transition-state theory on rev-vdW-DF2//r²SCAN+rVV10 (no better than guessing on published processes) predicts that the initial uptake of MoCl5 after the inhibitor (dimethylamino)trimethylsilane (100 Pa; a full layer wherever it stays) on clean TiC(100) vs. a-SiO2 with 4.1 OH/nm² (precursor pressure of 10 Pa) (remark: this method missed its lab check on sticking probabilities; first steps on ideal surfaces, not a film's selectivity; one patch of a glass that a learned potential made; the slab has a lower form; this approach missed its lab check on selectivity) has a log10(rate on TiC(100) / rate on SiO2) at 250 °C of 17.3.